Simulation summary

Crystal & Space group & System & Method & Remark & Result \\
\hline
CaYIrRh$_{3}$ & R3m, #160 & - & vdW-DF-cx & - & calculated electronic band gap 0.00 eV \\
ScAgCuIn & F-43m, #216 & - & HSE06 & - & atomic volume 18.0 Å³ per atom \\
PtAu$_{2}$Zn$_{3}$ & P4/mmm, #123 & - & PBEsol & - & lowest q = 0 optical phonon frequency ν$_{opt}$ (minus sign if imaginary) 49.37 cm^-1 \\
TiRh$_{5}$ & Cmmm, #65 & at 5 GPa & PBEsol & without LO-TO splitting & ω$_{max}$(Γ) 271 cm^-1 \\